First-principles data

Task: estimate the PBEsol result for intermetallic FeCo2Ni [P4/mmm] (+1% equibiaxial strain in (100), other strain components zero).
Answer: magnetic moment 1.6 μB/atom

Task: estimate the PBEsol result for HfMoSi4 [F222].
Answer: calculated density 7.383 g cm⁻³, nearest-neighbor distance averaged over all atoms 2.545 Å, lattice parameter a 4.788 Å, unit-cell edge length b 8.403 Å, lattice constant c 8.649 Å and Hf-site bond length averaged over the 14 nearest neighbours 2.863 Å

Q: What does PBE give for WC [P63mc]?
A: The formation energy is 0.4 eV atom⁻¹.
Experimentally, WC (P-6m2) has a formation enthalpy of -38 kJ/mol (298 K).

Task: estimate the r2SCAN result for Ge3HfO9Ti2 [P4/mmm].
Answer: theoretical band gap E_g 1.3 eV

Task: estimate the PBEsol result for MgZnSi2O6 [C2/c] (+0.75% shear strain between [100] and [010]).
Answer: theoretical band gap E_g 4.0 eV

Q: What does PBE give for Ir3NiSi8 [R-3m]?
A: The density of states within about 0.4 eV of the Fermi energy is 0.296 states/eV per atom.

Task: estimate the r2SCAN result for In3GaAlP5 (indium gallium aluminum phosphide) [Imm2] (applied [100]–[010] shear of +1.8%).
Answer: theoretical direct band gap 1.525 eV

Q: What does r2SCAN give for In7GaAs8 (indium gallium arsenide) [Pm]?
A: The theoretical band gap E_g is 0.2 eV.

Task: estimate the PET-OMAD-S+D3(BJ) (machine-learned potential) result for α-cristobalite-like CO2 [P41212] (+1.5% strain along the [001] axis, no transverse cell relaxation).
Answer: strain energy 1.095 meV/atom and uniaxial stress (tension positive) 3.142 GPa

Task: estimate the RPBE result for TaNbC (tantalum niobium carbide) [P-3m1] (remark: doubtful: it includes the strain energy of another functional's geometry).
Answer: formation energy -0.6 eV atom⁻¹

Q: What does r2SCAN give for PbSn4Te5 (lead tin telluride) [I4/mmm]?
A: The formation energy is -0.3 eV atom⁻¹.

Task: estimate the PBE result for ZrSi2O6 [C222].
Answer: formation energy -2.9 eV atom⁻¹